{"compound": "Lu2 O7 Si2", "space_group": "P2_1/c, #14", "method": "vdW-DF2", "remark": "doubtful: it includes the strain energy of another functional's geometry", "formation energy per atom [eV per atom]": -3.47}
{"compound": "La8 S1 Te11", "space_group": "C2, #5", "method": "GGA-PBEsol", "formation energy per atom [eV per atom]": -1.52}
{"compound": "Be1 Ge4 Mg3 P8", "space_group": "C2, #5", "method": "GGA-PBEsol", "formation energy per atom [eV per atom]": -0.25}
{"compound": "Be3HgMgZnTe6", "space_group": "Cm", "method": "MACE-MPA-0 (machine-learned potential)", "formation energy per atom [eV per atom]": -0.37}
{"compound": "Ca1 O5 Ti2", "space_group": "P-1, #2", "method": "GGA-PBEsol", "formation energy per atom [eV per atom]": -3.19}
{"compound": "Al2 C1 Ta3", "space_group": "P4_132, #213", "method": "r²SCAN+SOC", "formation energy per atom [eV per atom]": -0.55}
{"compound": "Hf5 Si4", "space_group": "P4_12_12, #92", "method": "SG4", "remark": "doubtful: it includes the strain energy of another functional's geometry", "formation energy per atom [eV per atom]": -0.93}
{"compound": "Ca2 In1 Ir2 Sn3", "space_group": "Cm, #8", "method": "GGA-PBEsol", "formation energy per atom [eV per atom]": -0.58}